First-principles data

Calculations on the reaction O-Sb(OEt)2* + Te(SiMe3)2 → O-Sb(OEt)(Te(SiMe3))* + SiMe3(OEt) (ligand swap with a co-reactant; following O-H* + Sb(OEt)3 → O-Sb(OEt)2* + EtOH; the grafted Sb is bonded to one O of the surface) on alpha-cristobalite SiO₂ (101) surface, single silanol coverage 4.9 /nm² (in-plane supercell area 1.63 nm²) with HSE06-D3(BJ)//r2SCAN+rVV10 (remark: not checked against measurements) yield an activation energy from the adsorbed state of 0.93 eV, a transition-state energy relative to the separated reactants of 0.00 eV and a barrier for the back reaction of the adsorbed products of 0.84 eV.